First-principles data

Task: estimate the HSE06-D3(BJ)//r²SCAN+rVV10 result for the etch step (*O)Si(CH3)3 + HF(g) → *OH + SiF(CH3)3(g) (HF breaking the last Si-O back bond) on α-cristobalite SiO2(101) slab terminated by 4.9 single Si–OH groups per nm² of surface (A_cell = 1.63 nm²) (remark: not checked against measurements).
Answer: pre-reaction adsorption energy (negative = favorable) -0.66 eV, overall reaction energy (isolated reactants to isolated products) -0.01 eV, reaction energy from separated reactants to adsorbed products -0.62 eV and desorption energy of the gas-phase product 0.61 eV

Q: What does B2GP-PLYP-D3(BJ)//ωB97X-D3(BJ) give for the gas-phase dissociative ionization e⁻ + Rh(hfac)(cod) → Rh(cod) + hfac⁺ (rearranged) + 2 e⁻ (cod: 1,5-cyclooctadiene, hfac: hexafluoroacetylacetonato) (remark: not checked against measurements)?
A: The thermodynamic energy threshold E_thr at 0 K is 14.94 eV.

Task: estimate the scalar-relativistic CCSD(T) result for an isolated neutral In–Tl atom pair (lowest-energy electronic solution found, vs. two non-interacting atoms) (remark: not checked against measurements; lacks spin-orbit coupling, which matters here).
Answer: pair interaction energy at an interatomic distance of 2 Å 3.962 eV, pair interaction energy at an interatomic distance of 2.2 Å 0.989 eV, pair interaction energy at an interatomic distance of 2.4 Å -0.305 eV and pair interaction energy at an interatomic distance of 2.6 Å -0.810 eV

Q: What does optB88-vdW//rev-vdW-DF2 give for Me-amd adsorbed on Al/Sc-terminated Al3Sc(111) (Me-amd: N,N'-dimethylacetamidinate) (remark: the same calculation in rev-vdW-DF2 missed its lab check)?
A: The energy of formation from CH4(g), NH3(g) and H2(g) is 2.52 eV.